Calculations on Mg2GaAl3O8 (R-3m, no. 166) with GGA-PBEsol yield a theoretical density of 3.978 g/cc, a ⟨dNN⟩ of 1.934 angstrom, a lattice parameter along the a axis of 5.759 angstrom, a length of lattice vector c of 14.27 angstrom and a mean interatomic distance between magnesium and its 4 nearest neighbouring atoms of 1.953 angstrom.

Calculations on YGaO3 (R3c, no. 161) with GGA-PBE yield a theoretical density of 5.855 g/cc, a ⟨dNN⟩ of 2.021 angstrom, a lattice parameter along the a axis of 5.451 angstrom, a length of lattice vector c of 13.66 angstrom and a mean interatomic distance between yttrium and its 6 nearest neighbouring atoms of 2.315 angstrom.

Calculations on HfSnCl8 (P2, no. 3) with PBE+D3(BJ) yield a theoretical density of 3.522 g/cc, a ⟨dNN⟩ of 2.389 angstrom, a lattice parameter along the a axis of 6.183 angstrom, a lattice constant b of 7.366 angstrom, a length of lattice vector c of 6.328 angstrom and a lattice angle β of the conventional cell of 108.2 °.

With GGA-PBEsol, we obtain for RbH2ZnOI3 (Cc) a theoretical density of 3.999 g/cc, a ⟨dNN⟩ of 2.021 angstrom, a lattice parameter along the a axis of 10.80 angstrom, a lattice constant b of 10.24 angstrom, a length of lattice vector c of 8.250 angstrom and a lattice angle β of the conventional cell of 90.22 °.

Calculations on Ca2ZnBN3 (I4/mmm, no. 139) with GGA-PBE yield a theoretical density of 3.440 g/cc, a ⟨dNN⟩ of 1.837 angstrom, a lattice parameter along the a axis of 4.944 angstrom, a length of lattice vector c of 15.67 angstrom, an average nearest-neighbor distance for calcium atoms of 2.375 angstrom and an average nearest-neighbor distance for zinc atoms of 1.940 angstrom.

Calculations on Si4Ge3C (P-43m) with GGA-PBEsol yield a theoretical density of 3.963 g/cc, a ⟨dNN⟩ of 2.143 angstrom, a lattice parameter along the a axis of 5.234 angstrom, a mean interatomic distance between germanium and its 4 nearest neighbouring atoms of 2.364 angstrom and a mean interatomic distance between carbon and its 4 nearest neighbouring atoms of 2.010 angstrom.

With GGA-PBEsol, we obtain for FeW3 (Fm-3m) a theoretical density of 17.26 g/cc, a ⟨dNN⟩ of 2.667 angstrom, a lattice parameter along the a axis of 6.160 angstrom, a mean interatomic distance between tungsten and its 8 nearest neighbouring atoms of 2.667 angstrom and a mean interatomic distance between iron and its 8 nearest neighbouring atoms of 2.667 angstrom.

Calculations on Hf4TiCrN6 (Cmmm, no. 65) with GGA-PBE yield a theoretical density of 11.22 g/cc, a ⟨dNN⟩ of 2.168 angstrom, a lattice parameter along the a axis of 4.462 angstrom, a lattice constant b of 13.35 angstrom, a length of lattice vector c of 4.463 angstrom and a mean interatomic distance between titanium and its 6 nearest neighbouring atoms of 2.231 angstrom.

Calculations on Si2GeC (P3m1) with GGA-PBE yield a theoretical density of 3.782 g/cc, a ⟨dNN⟩ of 2.048 angstrom, a mean interatomic distance between carbon and its 4 nearest neighbouring atoms of 2.030 angstrom and a mean interatomic distance between germanium and its 4 nearest neighbouring atoms of 2.315 angstrom.

With GGA-PBE, we obtain for Si2SnGe (Pmm2, no. 25) a theoretical density of 4.153 g/cc, a ⟨dNN⟩ of 2.474 angstrom, a mean interatomic distance between germanium and its 4 nearest neighbouring atoms of 2.546 angstrom and a mean interatomic distance between tin and its 4 nearest neighbouring atoms of 2.612 angstrom.

Calculations on Tl4Br3Cl (Pm-3m, no. 221) with GGA-PBEsol yield a theoretical density of 6.599 g/cc, a ⟨dNN⟩ of 3.251 angstrom, a lattice parameter along the a axis of 6.503 angstrom, a mean interatomic distance between bromine and its 6 nearest neighbouring atoms of 3.251 angstrom and a mean interatomic distance between chlorine and its 6 nearest neighbouring atoms of 3.251 angstrom.

Calculations on SiGe5N8 (Pm, no. 6) with GGA-PBEsol yield a theoretical density of 4.964 g/cc, a ⟨dNN⟩ of 1.806 angstrom, a lattice parameter along the a axis of 7.968 angstrom, a lattice constant b of 3.052 angstrom, a length of lattice vector c of 7.984 angstrom and a lattice angle β of the conventional cell of 119.9 °.